DFT results

At the DFT-r2SCAN level, Rb2SrCd2O4 in C2/m shows a dNN(Cd–O) of 2.09 Å, a dNN(Sr–O) of 2.56 Å and a dNN(Rb–O) of 2.83 Å. At the DFT-r2SCAN level, RuRh5Ga6 in Immm shows a dNN(Ru–Ga) of 2.58 Å and a dNN(Rh–Ga) of 2.59 Å. At the DFT-r2SCAN level, NiAuAs4 in P21/c shows a dNN(Ni–As) of 2.37 Å and a dNN(Au–As) of 2.57 Å. At the DFT-r2SCAN level, CuAg2Zn4 in P1 shows a dNN(Cu–Zn) of 2.42 Å, a first-neighbor distance r(Zn–Zn) of 2.59 Å and a dNN(Ag–Zn) of 2.61 Å. At the DFT-r2SCAN level, La3Mg2Cu4 in C2/m shows a first-neighbor distance r(Cu–Cu) of 2.62 Å, a dNN(Mg–Cu) of 2.71 Å and a dNN(La–Cu) of 2.84 Å. According to r2SCAN+rVV10, Nb2Se3 in P21/m has a dNN(Nb–Se) of 2.55 Å. At the r2SCAN+rVV10 level, C16H10O4 in P-1 shows a dNN(C–H) of 1.08 Å, a first-neighbor distance r(C–C) of 1.36 Å and a dNN(C–O) of 1.37 Å. At the DFT-r2SCAN level, La6ZnAl3 in P2_1/m shows a first-neighbor distance r(La–La) of 3.13 Å, a dNN(La–Al) of 3.17 Å and a dNN(La–Zn) of 3.19 Å. According to r2SCAN+rVV10, ErSI in Pmmn has a dNN(Er–S) of 2.68 Å and a dNN(Er–I) of 3.00 Å. According to DFT-r2SCAN, TaVRu2Sb2 in Pm has a dNN(V–Ru) of 2.59 Å, a dNN(Ru–Sb) of 2.60 Å and a dNN(Ta–Ru) of 2.64 Å. At the r2SCAN+rVV10 level, tin monosulfide in Cmcm shows a dNN(Sn–S) of 2.58 Å. According to DFT-r2SCAN, Pd3PtZn6 in P2_1/m has a dNN(Pt–Zn) of 2.57 Å, a dNN(Pd–Zn) of 2.59 Å and a first-neighbor distance r(Zn–Zn) of 2.63 Å.